r2SCAN meta-GGA run on Sc4LiMg (P-1) finished: volume per atom = 23.4 Å3/atom
DFT (PBEsol) run on CaTiPt2Al (I-4m2, no. 119) finished: lowest zone-centre optic mode frequency (negative when imaginary) = 104.9 cm-1
DFT (PBEsol) run on SrCaNI (R-3m) finished: volume per atom = 24.0 Å3/atom
TM run on aluminum niobate (Cmmm, no. 65) finished: volume per atom = 10.3 Å3/atom
DFT (PBEsol) run on cesium hexafluoroiodate(V) (R-3, no. 148), -1% biaxial strain in the (10-10) plane finished: volume per atom = 19.3 Å3/atom
HSE06 hybrid DFT run on Ti2CSi MAX phase, +1% biaxial strain in the (0001) plane finished: lowest zone-centre optic mode frequency (negative when imaginary) = 122.0 cm-1
HLE17 run on Li3Ti3Ir3SnSi2 (Imm2, no. 44), +0.75% biaxial strain in the (100) plane finished: theoretical electronic band gap = 1.01 eV
r2SCANh run on LaSb2O4I (P4/mmm, no. 123) finished: volume per atom = 18.3 Å3/atom
DFT (PBEsol) run on TiPd5Zn (P4/mmm, no. 123) finished: volume per atom = 15.1 Å3/atom
r2SCAN+SOC run on CaCuIn2 (Cmcm, no. 63) finished: theoretical electronic band gap = 0.00 eV
DFT (PBEsol) run on Na2InGaSe4 (I-42m, no. 121) (remark: doubtful) finished: low-frequency dielectric constant = 8.5
HSE06 hybrid DFT run on ScAu4 (I4/m, no. 87) finished: average DOS within approximately ±0.2 eV of the Fermi level = 0.231 states/eV per atom
PET-OMAD-S (machine-learned potential) run on BaScAgSe3 (Cmcm) finished: GH = 27.77 GPa, VRH Young's modulus = 70.59 GPa, Poisson's ratio (Voigt–Reuss–Hill average) = 0.271, longitudinal wave velocity of the polycrystalline aggregate = 3.853 km s⁻¹, S-wave velocity of the polycrystalline material = 2.160 km s⁻¹, ΘD (elastic) = 246.4 K
Hartree-Fock run on Sr2Se3S3 (P1, no. 1) (remark: doubtful: it includes the strain energy of another functional's geometry) finished: energy relative to the composition-weighted average of SrSe3 and SrS3 in their Pc forms = 8.030 meV per atom
PBEsol0 run on Mg3ZnO4 (P3m1, no. 156), +2% uniaxial strain along [0001], other dimensions held finished: theoretical electronic band gap = 4.36 eV
r2SCAN meta-GGA run on NbIr2Cu (P4/mmm, no. 123) (remark: without LO-TO splitting) finished: highest optical phonon frequency at Γ = 206 cm-1
optB88-vdW run on IrCu (R-3m, no. 166) finished: volume per atom = 13.5 Å3/atom
DFT-LDA run on CsRbH4P2 (Pm, no. 6) finished: volume per atom = 22.0 Å3/atom
r2SCAN+SOC run on RbZn4P2As (P4/mmm, no. 123) finished: theoretical electronic band gap = 0.51 eV
PET-OMat-S (machine-learned potential) run on Na2RuClBr5 (I4mm, no. 107) finished: ΔHf = -0.98 eV atom⁻¹
HSE06 hybrid DFT run on BeCdSSe (Pmm2, no. 25) finished: theoretical electronic band gap = 2.54 eV
r2SCAN meta-GGA run on Na4Zn (I4/mmm, no. 139) finished: GH = 3.54 GPa, VRH Young's modulus = 9.52 GPa, stiffness matrix element C11 = 12.45 GPa, stiffness matrix element C12 = 8.96 GPa, stiffness matrix element C13 = 9.41 GPa, stiffness matrix element C33 = 11.52 GPa
r2SCAN meta-GGA run on CsHSe (R3m, no. 160) finished: harmonic average of the effective mass of holes over crystal directions = 0.997 m₀, GH = 3.84 GPa, VRH Young's modulus = 10.19 GPa, stiffness matrix element C11 = 20.67 GPa, stiffness matrix element C12 = 9.60 GPa
DFT (PBEsol) run on Zr2SnN (P6_3/mmc, no. 194) finished: ΔHf = -1.28 eV atom⁻¹
DFT (PBEsol) run on Hf4CN3 (Pmmm, no. 47) finished: bulk elastic modulus = 282 GPa
DFT (PBEsol) run on Ba6BiSb2Br3 (C2/m, no. 12) (remark: doubtful) finished: relative permittivity εr (electronic contribution, averaged over directions) = 7.546, orientationally averaged refractive index in the long-wavelength limit = 2.747
DFT (PBEsol) run on LaLuS2 (P4/mmm) finished: average DOS within approximately ±0.2 eV of the Fermi level = 0.517 states/eV per atom, mean Fermi velocity ⟨vF⟩ = 6.969 10⁵ m/s, GH = 40.05 GPa, VRH Young's modulus = 105.8 GPa, stiffness matrix element C11 = 150.8 GPa, stiffness matrix element C12 = 118.7 GPa
DFT-LDA run on Ba2MgO2I2 (I4/mmm, no. 139) finished: theoretical electronic band gap = 3.31 eV
PET-OMat-S+D3(BJ) (machine-learned potential) run on Hf2PtSe3STe2 (Cm, no. 8) finished: ΔHf = -0.86 eV atom⁻¹
r2SCAN meta-GGA run on MgCu2SiSe4 (Pmn21), +2.25% shear strain between [010] and [100] finished: strain energy = 0.838 meV per atom, shear stress = 0.545 GPa
HSE06 hybrid DFT run on CaN6 (Fddd, no. 70) finished: volume per atom = 13.4 Å3/atom
HSE06 hybrid DFT run on RbKTl2Br3Cl (Pm, no. 6) finished: theoretical electronic band gap = 4.22 eV